First-principles data

The (110) surface of CoPt2Pd2 (I4/mmm) (5.7 Å film) was studied in AM05, where its WF equals 5.1 eV.

The (101) surface plane of tetragonal Sr4IrAu (No. 123) (16.9 Å thick layer) was studied in r2SCAN meta-GGA, where its WF equals 2.6 eV.

The (110) surface of HfAuIn (I4/mmm) (7.2 Å film) was studied in HSE12, where its WF equals 4.3 eV.

The (010) surface plane of α-lithium iridate (4.2 Å thick layer) was studied in r2SCAN meta-GGA, where its WF equals 4.3 eV.

The (100) surface plane of tetragonal YNiSiN (No. 129) (7.2 Å thick layer) was studied in r2SCAN+rVV10, where its WF equals 3.7 eV.

The (100) surface plane of orthorhombic Hf2B3 (No. 63) (6.9 Å thick layer) was studied in optPBE-vdW, where its WF equals 4.7 eV.

The (110) surface plane of tetragonal YZr4Ru5 (No. 123) (6.9 Å thick layer) was studied in BEEF-vdW, where its WF equals 4.4 eV.

Within DFT-LDA, the (110) surface plane of tetragonal MoIr2Al (No. 123) (8.0 Å thick layer) is found to have a WF of 5.1 eV.

Within PBEsol+SOC, the (10-11) surface of Ce2O2S (P-3m1) (12.1 Å film) is found to have a WF of 2.4 eV.

The (110) surface of Ta2VFe (Fm-3m) (10.8 Å film) was studied in r2SCAN meta-GGA, where its WF equals 4.7 eV.

The (110) surface of Ti3TaRu4 (P4/mmm) (4.3 Å film) was studied in GGA-PBEsol (remark: doubtful), where its WF equals 4.4 eV.

Within HSE06 hybrid DFT, a (001) thin film of ScIrAl2 (~14 Å thick, indexed on the ordered crystal's axes, outermost Al replaced by Tl) is found to have a WF of 3.9 eV.

The (010) surface plane of monoclinic Co3PdNi6 (No. 11) (5.2 Å thick layer) was studied in HSE06 hybrid DFT, where its WF equals 4.5 eV.

The (110) surface of FeIr2Ni8 (C2/m) (10.3 Å film) was studied in HSE06 hybrid DFT (remark: doubtful), where its WF equals 4.4 eV.

Within r2SCAN meta-GGA, a (010) thin film of TiCoAl4 (~10 Å thick, indexed on the ordered crystal's axes, outermost Al replaced by Ge) is found to have a WF of 4.4 eV.

Within GGA-PBEsol, the (110) surface plane of cubic MoMnAs (No. 216) (7.9 Å thick layer) is found to have a WF of 4.4 eV.

Within GGA-PBEsol, the (11-20) surface plane of hexagonal LaRu (No. 194) (9.7 Å thick layer) is found to have a WF of 2.8 eV.

Within DFT-LDA, the (101) surface plane of tetragonal PdAuAl4 (No. 123) (6.9 Å thick layer) is found to have a WF of 4.5 eV.

Within N12, a (100) thin film of CaPd2InGa (~9 Å thick, indexed on the ordered crystal's axes, outermost Ga replaced by Al) is found to have a WF of 3.5 eV.

A (100) film of Y5P4S (about 9 Å thick ({310} on the underlying cubic axes), with La for the outermost Y) was studied in GGA-PBEsol, where its WF equals 2.9 eV.

The (11-20) surface plane of rhombohedral Mg4Ag3Ge (No. 166) (7.0 Å thick layer) was studied in r2SCAN meta-GGA, where its WF equals 3.9 eV.

Within MS-PBEl, the (10-10) surface of Ti2Co3Ga (P-3m1) (10.6 Å film) is found to have a WF of 4.0 eV.

The (10-10) surface plane of rhombohedral V3Cr3Ge2 (No. 155) (3.8 Å thick layer) was studied in GGA-PBEsol, where its WF equals 4.3 eV.

The (10-10) surface plane of hexagonal HfCrP (No. 189) (11.4 Å thick layer) was studied in GGA-PBEsol, where its WF equals 4.0 eV.

A (100) thin film of Au2Cu8Ge (~13 Å thick, indexed on the ordered crystal's axes, outermost Au replaced by Pt) was studied in r2SCAN meta-GGA, where its WF equals 5.0 eV.

The (110) surface of W4Mo5 (I4/mmm) (20.0 Å film) was studied in GGA-PBEsol, where its WF equals 4.7 eV.

Within DFT-LDA, a (11-20) thin film of Fe6Co (slab thickness ca. 10 Å, Miller indices {321} in the underlying cubic lattice, Al substitution at the outermost Fe positions) is found to have a WF of 4.4 eV.

Within DFT-LDA, a nanosheet of monoclinic VSn3SSe7 (No. 8) (2-layer stack) (remark: doubtful) is found to have a WF of 5.8 eV.

Within r2SCAN meta-GGA, the (110) surface plane of orthorhombic V3SiC (No. 63) (11.5 Å thick layer) is found to have a WF of 3.8 eV.

The (110) surface plane of cubic RuFeAl2 (No. 225) (4.1 Å thick layer) was studied in r2SCAN meta-GGA (remark: doubtful), where its WF equals 4.6 eV.

Within r2SCAN+D3(BJ), a nanosheet of monoclinic ZrVS2Se2 (No. 10) (2-layer stack) is found to have a WF of 6.0 eV.

Within HSE06 hybrid DFT, the (11-20) surface plane of rhombohedral B5PAs3Sb (No. 160) (5.1 Å thick layer) (remark: doubtful) is found to have a WF of 5.6 eV.